MVS gives monoclinic Br1 H1 In1(001) surface [C2/m, no. 12] (film thickness 17.9 Å) a CBM depth below vacuum of 2.85 eV.
DFT-PBEsol gives the (11-20) surface of PdGaO2 [R-3m] (5.9 Å film) a CBM depth below vacuum of 4.82 eV.
MGGAC gives a (111) film of MoO2 (about 8 Å thick) a CBM depth below vacuum of 4.11 eV.
TM gives monoclinic Au1 Bi1 Mg1 Te3(010) surface [P2_1/m, no. 11] (film thickness 8.8 Å) a CBM depth below vacuum of 4.06 eV.
HSE06+D3 gives a two-dimensional crystal of triclinic Cl1 Hg1 Te1 [P-1, no. 2] (2L) a CBM depth below vacuum of 4.12 eV.
HSE12+SOC predicts that monoclinic Br2 Cl1 In1 Sr1(010) surface [P2_1/m, no. 11] (film thickness 11.8 Å) has a CBM depth below vacuum of 1.95 eV.
HISS predicts that a two-dimensional crystal of monoclinic ordered Zr0.6Ti0.4S2 [C2/m, no. 12] (2L) has a CBM depth below vacuum of 5.46 eV.
r2SCAN+D3(BJ)-ATM gives monoclinic ordered Sn0.5Ge0.5(001) surface [P2_1, no. 4] (15.1 Å layer with hydrogen surface passivation) a CBM depth below vacuum of 4.21 eV.
DFT-PBEsol predicts that the (001) surface of Sr2CrN3 [P-1] (6.0 Å film) has a CBM depth below vacuum of 2.08 eV.
DFT-PBEsol predicts that the (001) surface of RhAsS [P213] (8.6 Å film) has a CBM depth below vacuum of 4.90 eV.
DFT-PBEsol predicts that cubic Cl6 Cs2 K1 Rh1(110) surface [Fm-3m, no. 225] (film thickness 11.2 Å) has a CBM depth below vacuum of 4.10 eV.
HSEsol gives rhombohedral Gd1 Na1 Se2(11-20) surface [R-3m, no. 166] (film thickness 8.3 Å) a CBM depth below vacuum of 2.72 eV.